Computed values

Crystal & Space group & Functional & Cell volume per atom [Å³ per atom] \\
\hline
LaYTa2O8 & C2 & LDA & 12.4 \\